Simulation summary

crystal, system, method, TS distance between the Si and O atoms that become bonded [Å], transition-state interatomic distance of the O–H bond broken in the reaction [Å], transition-state interatomic distance of the Si–Cl bond broken in the reaction [Å], lower bound on the TS imaginary frequency [1/cm]
α-cristobalite SiO2(101) with 4.9 single silanols per nm², "reaction O-H* + SiMe3Cl + pyridine → O-SiMe3* + pyridine·HCl (first ligand exchange), 1.63 nm² cell", r²SCAN+rVV10, 2.15, 1.52, 2.22, 107